Simulation summary

formula	system	functional	remark	isotropic C-13 hyperfine coupling of the atom with the most spin at charge state +4 [MHz]
(C_O + H) near the a-SiO2/a-InGaZnO4 interface (model 2)	at a depth of 1.9 Å in amorphous InGaZnO4 from interface 1	HSE06	one site in one model; this method missed its lab check	158.8